Task: estimate the DFT-LDA result for the Hg_Ga defect (site 1 of 2) in tetragonal Ga3Al4As7 (space group I-4m2) (1 in 6) (remark: doubtful: it includes the strain energy of another functional's geometry).
Answer: ΔE_sub 1.5 eV